With DFT (PBEsol), we obtain for the (100) surface of TaB2 (I41/amd) (7.9 Å film) a density of states within about 0.2 eV of the Fermi level of 0.263 states/eV per atom.

Calculations on LaPtInGa2 (P4/nmm) with r2SCAN meta-GGA yield a density of states within about 0.2 eV of the Fermi level of 0.407 states/eV per atom.

With r2SCAN meta-GGA, we obtain for the (101) surface of AgCu4 (P4/mmm) (10.6 Å film) a density of states within about 0.2 eV of the Fermi level of 0.304 states/eV per atom.

Calculations on YScPd(001) surface (Pnma) (t_film = 8.3 Å) with MS1 yield a density of states within about 0.2 eV of the Fermi level of 1.173 states/eV per atom.